Computed values

Compound	Space group	Functional	Result
Ba2ThP2	#166	PBEsol	ω_log 14.4 meV; λ⟨ω²⟩ 68 meV²
Sr2Ca	#164	PBEsol	ω_log 7.3 meV; λ⟨ω²⟩ 27 meV²
NaTl3	#221	PBEsol	ω_log 4.5 meV; London penetration depth λL in the clean limit 38 nm; ξ0 (clean limit) 117 nm; spread of SC gap Δ(k) over the FS 18 %; λ⟨ω²⟩ 41 meV²
PaAl3	#221	PBEsol	ω_log 21.1 meV; λ⟨ω²⟩ 151 meV²
titanium nitride	-	PBEsol	ω_log 36.2 meV; London penetration depth λL in the clean limit 32 nm; ξ0 (clean limit) 71 nm; spread of SC gap Δ(k) over the FS 41 %; λ⟨ω²⟩ 1252 meV²
NaTl2Bi	P4/mmm	PBEsol	ω_log 4.5 meV; London penetration depth λL in the clean limit 43 nm; ξ0 (clean limit) 115 nm; spread of SC gap Δ(k) over the FS 40 %; λ⟨ω²⟩ 39 meV²
zirconium monochloride	#164	PBEsol	ω_log 13.9 meV; London penetration depth λL in the clean limit 118 nm; ξ0 (clean limit) 17 nm; spread of SC gap Δ(k) over the FS 29 %; λ⟨ω²⟩ 264 meV²
SrPtGe2As	#107	PBEsol	ω_log 14.8 meV; λ⟨ω²⟩ 93 meV²
InTaS2	#187	PBEsol	ω_log 10.6 meV; London penetration depth λL in the clean limit 68 nm; ξ0 (clean limit) 1379 nm; λ⟨ω²⟩ 176 meV²
RhCu2	#164	PBEsol	ω_log 17.4 meV; λ⟨ω²⟩ 100 meV²